Calculations on a Pca2_1 HfO2 (100) slab in vacuum (8 cation layers) (bare slab, polar direction along c) with r²SCAN+rVV10 (remark: not checked against measurements) yield a surface energy σ (mean of both faces) of 1.99 J m⁻², an E − E(bulk monoclinic P21/c) of 437.8 meV per cation, an energy of the parent bulk crystal relative to the bulk monoclinic (P21/c) phase of 44.8 meV per cation and a vacuum-level difference ΔE_vac between the two sides (absolute value) of 0.00 eV. Calculations on a Pca2_1 ZrO2 (101) slab in vacuum (8 cation layers) (P along c, 1 F⁻ adsorbed on the P+ surface and 1 F substituting for O on the P− surface per 37 Å²) with LDA on r²SCAN+rVV10 geometries (remark: not checked against measurements) yield a surface energy σ (mean of both faces, relative to the crystal and free HF and H2O at 0 K) of 1.15 J m⁻², an energy with respect to the bulk monoclinic (P21/c) phase and isolated HF and H2O molecules at 0 K of 373.6 meV per cation, an energy of the parent bulk crystal relative to the bulk monoclinic (P21/c) phase of 40.1 meV per cation, a ΔE per added surface charge pair vs. the bare slab (HF consumed, H2O released, ΔE < 0 is favorable) of -4.028 eV and a vacuum level difference between the polar faces (positive minus negative) of -0.65 eV. Calculations on an m-Hf0.5Zr0.5O2 (-101) slab in vacuum (P21/c, 6 cation layers) (alternately stacked hafnium and zirconium planes, uncoated) with LDA on r²SCAN+rVV10 geometries (remark: not checked against measurements) yield a surface energy σ (mean of both faces) of 1.52 J m⁻², an E − E(bulk monoclinic P21/c) of 555.9 meV per cation and a vacuum-level difference ΔE_vac between the two sides (absolute value) of 0.00 eV.